Computed values

B4P3As [Amm2, orthorhombic], at the lattice parameters of B4P3Sb | DFT-r2SCAN | theoretical E_g^dir: 1.590 eV
Ba2Sr4N3H3 [C2/m], +1% biaxial strain in the (010) plane | MS-PBEl | theoretical E_g^dir: 2.127 eV
SiGe [P3m1, trigonal] | DFT-HSE06 | theoretical E_g^dir: 1.491 eV
ScSeF [Pmmn, orthorhombic] | vdW-DF | theoretical E_g^dir: 1.531 eV
SeO2 [P212121], at 1 GPa | HSE06+D3 | theoretical E_g^dir: 4.911 eV
Ba2ZnP2 [Cmc21, orthorhombic] | DFT-HSE06 | theoretical E_g^dir: 1.126 eV
wurtzite-stannite Cu2HgGeS4 [Pmn21], at 4 GPa | DFT-HSE06 | theoretical E_g^dir: 1.449 eV [measured: Cu2HgGeS4 (high-temperature orthorhombic, Pmn21) at ambient pressure: band gap = 1.6 eV]
Ba2MgN6Ge6O6 [R-3, rhombohedral] | Hartree-Fock | theoretical E_g^dir: 11.50 eV
CaCuAuGeS4 [C2, monoclinic] | MN12-SX | theoretical E_g^dir: 1.026 eV
Sr2CdPBi [P21/m], on the lattice of Sr2ZnPBi | HISS | theoretical E_g^dir: 0.922 eV
α-tin monoxide [P4/nmm, tetragonal], +2.4% uniaxial strain parallel to [110] | rSCAN | theoretical E_g^dir: 2.151 eV [measured: unstrained SnO (P4/nmm): smallest direct gap = 2.27 eV]
CdZn3SiO6 [R3m] | GW (G0W0 from HSE06) | theoretical E_g^dir: 2.131 eV